ScPd2Zn in I4/mmm by DFT (r2SCAN) => V/N 15.6 A^3/atom
YNiRu2B in P4/mmm by DFT (r2SCAN) => V/N 13.9 A^3/atom
orthorhombic Ca2Ir2In in No. 71 by DFT (r2SCAN) => V/N 22.0 A^3/atom
orthorhombic CaNiGa in No. 62 by DFT (r2SCAN) => V/N 18.2 A^3/atom
tetragonal Y3Ir2Ag in No. 123 by DFT (r2SCAN) => V/N 21.2 A^3/atom
orthorhombic Cs2CN2 in No. 71 by r2SCAN+rVV10 => V/N 27.4 A^3/atom
trigonal SrZrWO6 in No. 163 by DFT (r2SCAN) => V/N 14.6 A^3/atom
monoclinic Ni3Pa2O8 in No. 12 by r2SCAN+U => V/N 12.2 A^3/atom